First-principles data

| compound | symmetry | case | theory | remark | result |
|---|---|---|---|---|---|
| Sb2Se2Te | R-3m | +1.5% shear strain between [11-20] and [0001] | LDA | - | energy difference ΔE with respect to the unstrained lattice 0.789 meV atom⁻¹; τ 0.612 GPa |
| potassium rubidium thallium oxide KRbTl2O2 | Cm, #8 | -0.8% biaxial strain in the (010) plane | PBEsol | - | energy difference ΔE with respect to the unstrained lattice 0.468 meV atom⁻¹; mean in-plane normal stress in the tension-positive convention -0.393 GPa |
| Sr4SbTe2Cl | I4/mmm, #139 | +2.4% biaxial strain in the (100) plane, other dimensions held | PBEsol | - | energy difference ΔE with respect to the unstrained lattice 9.442 meV atom⁻¹; mean in-plane normal stress in the tension-positive convention 1.682 GPa |
| NaLa2TaO6 | P21/c | +2% uniaxial strain along [100] | PET-MAD-S 1.6 (machine-learned potential) | - | energy difference ΔE with respect to the unstrained lattice 2.489 meV atom⁻¹; applied uniaxial stress (σ > 0 for tension) 2.938 GPa |
| Ca4N2ClI | P-6m2, #187 | -1% uniaxial strain along [11-20] | PET-OMat-S (machine-learned potential) | - | energy difference ΔE with respect to the unstrained lattice 0.709 meV atom⁻¹; applied uniaxial stress (σ > 0 for tension) -1.086 GPa |
| W | Pm-3n | -1.5% biaxial strain in the (001) plane | spline MEAM (force field) | - | energy difference ΔE with respect to the unstrained lattice 15.96 meV atom⁻¹; mean in-plane normal stress in the tension-positive convention -10.84 GPa |
| silver cadmium aluminum telluride AgCd2AlTe4 | I-42m, #121 | +3% biaxial strain in the (001) plane, other dimensions held | r²SCAN+D3(BJ)-ATM | - | energy difference ΔE with respect to the unstrained lattice 16.33 meV atom⁻¹; mean in-plane normal stress in the tension-positive convention 2.510 GPa |
| tantalum ruthenium silicide TaRu5Si4 | P4/mmm, #123 | +1.5% biaxial strain in the (110) plane | optB88-vdW | doubtful | energy difference ΔE with respect to the unstrained lattice 5.637 meV atom⁻¹ |